Q: What does band alignment in G0W0 (on r2SCAN's bands) give for the (10-14) surface plane of RbBiTe2 (space group R-3m) (atoms: as cut)?
A: The IP (G0W0) is 5.75 eV and the electron affinity χ at the G_0W_0 level is 3.98 eV.

Task: estimate the band alignment in G0W0 (on r2SCAN's bands) result for the (010) surface of CdGaSbTe (space group Pmn21).
Answer: IP (G0W0) 5.40 eV and one-shot GW electron affinity at the most stable facet 4.31 eV

Task: estimate the band alignment in G0W0 (on r2SCAN's bands) result for the (1 0 -1) surface plane of PbTi2O6 (space group C2/m) (remark: about 0.3 eV more on a face of like energy).
Answer: IP (G0W0) 8.21 eV and one-shot GW electron affinity at the most stable facet 5.93 eV

Task: estimate the band alignment in G0W0 (on r2SCAN's bands) result for the (001) surface of Sc2Br3 (space group C2/m) (remark: about 0.7 eV less on a face of like energy).
Answer: IP (G0W0) 5.20 eV and one-shot GW electron affinity at the most stable facet 3.83 eV

Task: estimate the band alignment in G0W0 (on r2SCAN's bands) result for the (0 0 1) surface plane of LaPSe4 (space group P2_1/m).
Answer: IP (G0W0) 6.87 eV and one-shot GW electron affinity at the most stable facet 4.57 eV

Q: What does band alignment in G0W0 (on r2SCAN's bands) give for the (10-12) surface plane of CsHg(NO3)Cl2 (space group P6_3/mmc)?
A: The IP (G0W0) is 8.84 eV and the electron affinity χ at the G_0W_0 level is 2.67 eV.

Task: estimate the band alignment in G0W0 (on r2SCAN's bands) result for the (0 0 1) surface plane of RbSmGeSe4 (space group P2_12_12_1) (remark: 4f levels left out).
Answer: IP (G0W0) 4.83 eV, electron affinity χ at the G_0W_0 level 1.67 eV, E_CBM − E(H⁺/H₂) at pH 7 (G0W0, vacuum energy scale) 2.36 eV, OER overpotential χ(O₂) supplied by the G₀W₀ valence band edge at pH 7 -0.42 eV and G₀W₀ minimum band-edge margin for overall water splitting at neutral pH on the lowest-energy surface -0.42 eV

Q: What does band alignment in G0W0 (on r2SCAN's bands) give for the (2 0 1) surface plane of RaTaO2N (space group P4/mmm) (remark: about 0.9 eV more on a face of like energy)?
A: The IP (G0W0) is 4.46 eV and the electron affinity χ at the G_0W_0 level is 3.05 eV.

Q: What does band alignment in G0W0 (on r2SCAN's bands) give for the (0 0 1) surface plane of beta-ZrMo2O8 (remark: about 0.8 eV more on a face of like energy)?
A: The IP (G0W0) is 9.30 eV and the one-shot GW electron affinity at the most stable facet is 4.51 eV.

Q: What does band alignment in G0W0 (on r2SCAN's bands) give for the (01-1) surface of AsTeSe2 (space group P1) (remark: from the mean of two faces 0.7 eV apart)?
A: The IP (G0W0) is 5.72 eV and the one-shot GW electron affinity at the most stable facet is 4.89 eV.

Task: estimate the band alignment in G0W0 (on r2SCAN's bands) result for the (010) surface of Ba2Ta2O7 (space group Cmcm) (atoms: as cut).
Answer: IP (G0W0) 6.93 eV and electron affinity χ at the G_0W_0 level 2.00 eV

Q: What does band alignment in G0W0 (on r2SCAN's bands) give for the (1 0 0) surface plane of Y2O2Te (space group I4/mmm) (atoms: as cut)?
A: The IP (G0W0) is 5.33 eV and the electron affinity χ at the G_0W_0 level is 3.08 eV.

Task: estimate the band alignment in G0W0 (on r2SCAN's bands) result for the (100) surface of Al(SO4)F (space group P-1).
Answer: IP (G0W0) 13.06 eV and one-shot GW electron affinity at the most stable facet 2.22 eV

Task: estimate the band alignment in G0W0 (on r2SCAN's bands) result for the (110) surface of Na3LiTeO5 (space group P-1) (atoms: as cut).
Answer: IP (G0W0) 7.33 eV and electron affinity χ at the G_0W_0 level 1.69 eV

Task: estimate the band alignment in G0W0 (on r2SCAN's bands) result for the (1 0 0) surface plane of Mg4TeSe2S (space group P-4m2) (atoms: as cut).
Answer: IP (G0W0) 6.02 eV and electron affinity χ at the G_0W_0 level 2.29 eV

Q: What does band alignment in G0W0 (on r2SCAN's bands) give for the (1 0 -2) surface plane of Al2Te4O11 (space group P2_1/c)?
A: The IP (G0W0) is 6.93 eV and the one-shot GW electron affinity at the most stable facet is 2.16 eV.

Q: What does band alignment in G0W0 (on r2SCAN's bands) give for the (001) surface of CaWO4 (space group I41/a)?
A: The IP (G0W0) is 9.10 eV and the one-shot GW electron affinity at the most stable facet is 2.57 eV.

Task: estimate the band alignment in G0W0 (on r2SCAN's bands) result for the (1 0 0) surface plane of Bi(N3)3 (space group P-1).
Answer: IP (G0W0) 7.73 eV and electron affinity χ at the G_0W_0 level 3.78 eV

Q: What does band alignment in G0W0 (on r2SCAN's bands) give for the (110) surface of chalcopyrite LiGaTe2 (space group I-42d) (remark: about 0.3 eV less on a face of like energy)?
A: The IP (G0W0) is 6.52 eV, the electron affinity χ at the G_0W_0 level is 3.57 eV and the OER overpotential χ(O₂) supplied by the G₀W₀ valence band edge at pH 7 is 1.27 eV.

Task: estimate the band alignment in G0W0 (on r2SCAN's bands) result for the (001) surface of ZnSnAsP (space group I212121).
Answer: IP (G0W0) 5.73 eV and one-shot GW electron affinity at the most stable facet 4.53 eV

Q: What does band alignment in G0W0 (on r2SCAN's bands) give for the (0001) surface plane of Mg3Nb6O11 (space group P-3m1)?
A: The IP (G0W0) is 4.06 eV and the one-shot GW electron affinity at the most stable facet is 2.86 eV.

Q: What does band alignment in G0W0 (on r2SCAN's bands) give for the (100) surface of CsBiCdTe3 (space group Cmcm) (remark: a learned potential puts a cut that couldn't be used 0.05 J/m² lower)?
A: The IP (G0W0) is 5.63 eV and the electron affinity χ at the G_0W_0 level is 4.11 eV.

Q: What does band alignment in G0W0 (on r2SCAN's bands) give for the (0 1 0) surface plane of SiTe (space group Cmc2_1)?
A: The IP (G0W0) is 5.33 eV.

Q: What does band alignment in G0W0 (on r2SCAN's bands) give for the (132) surface of CdBe4Te5 (space group I-4)?
A: The IP (G0W0) is 6.40 eV and the one-shot GW electron affinity at the most stable facet is 3.06 eV.